Simulation summary

Sm2MnRhO6 (#14) by r2SCAN → formation energy -2.69 eV per atom